Computed values

Within DFT-r2SCAN, Mo Σ3(111) with substitutional S at the compressed GB site is found to have a segregation energy per defect of -2.64 eV, a γ_GB of -0.391 J m⁻², an excess volume per unit grain boundary area of 0.950 Å and a RA of 1.262 fΩ m².
Within PET-OMATPES (a learned potential), a Σ9(114) grain boundary in Co, second form, with F in hole 1 and C in hole 3 is found to have a segregation energy per defect of -1.02 eV, a γ_GB of -0.0480 J m⁻² and an excess volume per unit grain boundary area of 0.572 Å.
a Σ13(510) grain boundary in Cu with S in hole 1 and S for its tight atom was studied in PET-MAD (a learned potential), where its segregation energy per defect equals -0.764 eV and its excess volume per unit grain boundary area equals 1.26 Å.
a Σ7 (111) twist grain boundary in Cu with a vacancy at the tight site was studied in PET-MAD (a learned potential), where its segregation energy per defect equals -0.496 eV, its γ_GB equals 0.656 J m⁻² and its excess volume per unit grain boundary area equals 0.278 Å.
a Σ5(310) grain boundary in Ir with Si for its tight atom was studied in r²SCAN (our DFT code, relaxing), where its segregation energy per defect equals 0.0177 eV, its excess volume per unit grain boundary area equals 0.935 Å and its RA equals 0.9607 fΩ m².
the Ru (10-11) GB with O interstitials at sites 1 and 2 was studied in DFT-r2SCAN, where its segregation energy per defect equals -2.00 eV, its γ_GB equals -4.30 J m⁻² and its excess volume per unit grain boundary area equals 1.23 Å.
Within PET-MAD (a learned potential), the Rh Σ5(210) GB with interstitial H (site 3) and substitutional Cl (large-volume site) is found to have a segregation energy per defect of -0.974 eV and an excess volume per unit grain boundary area of 1.72 Å.
Within r²SCAN (our DFT code, on a learned potential's structure, coarse mesh), a (11-23) GB in Ru with C inserted in interstice 1 is found to have a segregation energy per defect of -1.17 eV and a γ_GB of 1.26 J m⁻².
Within DFT-r2SCAN, a Σ7(123) grain boundary in Mo, second form, with C in hole 1 is found to have a segregation energy per defect of -2.08 eV, a γ_GB of 1.53 J m⁻², an excess volume per unit grain boundary area of 0.397 Å and a RA of 0.935 fΩ m².
Within PET-MAD (a learned potential), Σ9(221) Cu with C_i at GB sites 2 and 3 plus C_Cu at the loose GB site is found to have a segregation energy per defect of -0.822 eV, a γ_GB of -1.19 J m⁻² and an excess volume per unit grain boundary area of 1.17 Å.
a Σ3(112) grain boundary in Mo with O in hole 1 and O in hole 2 and S for its tight atom, in a 2-fold cell was studied in PET-MAD (a learned potential), where its segregation energy per defect equals -1.54 eV, its γ_GB equals -2.45 J m⁻² and its excess volume per unit grain boundary area equals 1.04 Å.
Within DFT-r2SCAN, a (20-21) GB in Ru with S inserted in interstice 3 is found to have a segregation energy per defect of -0.722 eV, a γ_GB of 0.532 J m⁻², an excess volume per unit grain boundary area of 0.602 Å and a RA of 0.7044 fΩ m².
a Σ27(115) rhodium grain boundary with sulfur segregated to interstitial position 1 and fluorine to both interstitial position 2 and the spacious substitutional position was studied in PET-MAD (a learned potential), where its segregation energy per defect equals -2.11 eV, its γ_GB equals -4.13 J m⁻² and its excess volume per unit grain boundary area equals 1.85 Å.
the Σ13(510) Mo GB (variant 2) with O_i in cavity 1 was studied in PET-MAD (a learned potential), where its segregation energy per defect equals -1.92 eV, its γ_GB equals 1.43 J m⁻² and its excess volume per unit grain boundary area equals 0.356 Å.
the Ru (11-24) grain boundary (structure 2) with vacancies at both the loose and tight sites was studied in PET-MAD (a learned potential), where its segregation energy per defect equals -0.923 eV, its γ_GB equals 3.12 J m⁻² and its excess volume per unit grain boundary area equals 0.671 Å.
a Σ7 (123) boundary in iridium with chlorine replacing the host atom at its smallest-volume site was studied in r²SCAN (VASP, on a learned potential's structure, coarse mesh), where its segregation energy per defect equals -1.90 eV.